Crystal & System & Functional & Result \\
\hline
aqueous-phase [CrOF₄(H₂O)] & distorted octahedral, S = 0 & ωB97M-V/SMD//B3LYP-D4 with no outer waters & lowest Wiberg bond order from Cr to F 0.72; highest Wiberg bond order from Cr to F 0.73; Wiberg bond order from Cr to oxo 2.17; Wiberg bond order from Cr to water 0.14 \\
aqueous species CrO₂F₃⁻ & trigonal-bipyramidal geometry, singlet state & ωB97M-V/SMD//B3LYP-D4 with no outer waters & lowest Wiberg bond order from Cr to F 0.51; highest Wiberg bond order from Cr to F 0.53; Wiberg bond order from Cr to oxo 1.87 \\